Calculated properties

[DFT-HSE06] Zn2SeS [P-4m2], +2% biaxial strain in the (001) plane: calculated smallest valence-to-conduction band gap at the same k-point = 2.477 eV